Calculated properties

the gas-phase reaction RhCp(C2Me2)(CO) → RhCp(C2Me2) + CO, C2Me2: 2-butyne by PBE0-D3(BJ) => reactant Rh-C distance to the leaving group 1.816 angstrom, summed Wiberg-Mayer bond order to the departing ligand 1.13, inverse compliance constant of the breaking bond 351 N/m, total Bader charge of the departing ligand in the reactant complex -0.17 e, D_e to unrelaxed fragments 256 kJ mol⁻¹